1. cubic double perovskite Sr2CrReO6, biaxial ε∥ = +1.5%, (111) plane: CHGNet 0.3.0 (machine-learned potential) energy relative to the unstrained cell 3.256 meV/atom, mean in-plane stress, positive in tension 2.857 GPa
2. monoclinic ordered In0.5Ga0.5N (Cm, #8), ε_[001] = -3%, uniaxial: PET-MAD-S 1.6 (machine-learned potential) energy relative to the unstrained cell 7.637 meV/atom, uniaxial stress, positive in tension -6.088 GPa
3. rock-salt InN, [110]–[001] shear strain: +2.25%: WC (remark: doubtful: it includes the strain energy of another functional's geometry) energy relative to the unstrained cell 2.428 meV/atom
4. t-ZrO2, biaxial ε∥ = -1.5%, (001) plane: PET-MAD-S 1.6 (machine-learned potential) energy relative to the unstrained cell 9.048 meV/atom, mean in-plane stress, positive in tension -8.732 GPa
5. 2H delafossite CuGaO2, under biaxial strain of +3% in the (0001) plane, other dimensions fixed: PET-MAD-S 1.6 (machine-learned potential) energy relative to the unstrained cell 19.48 meV/atom, mean in-plane stress, positive in tension 8.931 GPa
6. polar orthorhombic HfO2 (Pca21, #29), biaxial ε∥ = +1%, (001) plane: PET-MAD-S 1.6 (machine-learned potential) energy relative to the unstrained cell 3.219 meV/atom, mean in-plane stress, positive in tension 4.521 GPa
7. WRe2S3Se3, freestanding sheet, both in-plane lattice constants changed by -2%: PET-OMAD-S (machine-learned potential) energy relative to the unstrained cell 12.20 meV/atom, mean in-plane stress, positive in tension -3.402 N/m
8. tetragonal MnFePt6 (P4/mmm, #123), biaxial ε∥ = +1.6%, (100) plane: PET-OMat-S (machine-learned potential) energy relative to the unstrained cell 5.073 meV/atom, mean in-plane stress, positive in tension 3.312 GPa
9. monoclinic Ga3V3N8 (Pm, #6), ε_[001] = -1.5%, uniaxial: GGA-PBEsol energy relative to the unstrained cell 0.778 meV/atom, uniaxial stress, positive in tension -1.153 GPa
10. Bi2Te3, sheet, +1% biaxial strain in its plane: SCAN energy relative to the unstrained cell 1.130 meV/atom, mean in-plane stress, positive in tension 0.725 N/m
11. ordered MoSe0.5Te1.5, freestanding sheet, -0.5% in-plane uniaxial strain perpendicular to the shortest lattice vector: GGA-PBEsol energy relative to the unstrained cell 0.315 meV/atom, uniaxial stress, positive in tension -0.478 N/m
12. tetragonal Ba3HfTi2O9 (P4mm, #99), biaxial ε∥ = -1.2%, (001) plane: GGA-PBE energy relative to the unstrained cell 3.080 meV/atom, mean in-plane stress, positive in tension -2.862 GPa
13. Ga3AlPAs3 (R3m), +1% biaxial strain in the (0001) plane: GFN1-xTB (tight binding) energy relative to the unstrained cell 1.806 meV/atom, mean in-plane stress, positive in tension 1.241 GPa
14. Se (P3121), -2.4% biaxial strain in the (0001) plane: r2SCAN+D3(BJ) (remark: doubtful: it relaxed to a cell whose proportions differ from the given one's by over 8%) energy relative to the unstrained cell 2.566 meV/atom, mean in-plane stress, positive in tension -0.542 GPa
15. orthorhombic ordered PbS0.5Se0.25Te0.25 (Cmmm, #65), ε_[010] = +1%, uniaxial: GGA-PBEsol energy relative to the unstrained cell 1.108 meV/atom, uniaxial stress, positive in tension 1.268 GPa
16. trigonal ordered TiSnS3.5Se0.5 (P3m1, #156), ε_[1-100] = -1.6%, uniaxial: PBE+D3(BJ) energy relative to the unstrained cell 2.276 meV/atom, uniaxial stress, positive in tension -2.070 GPa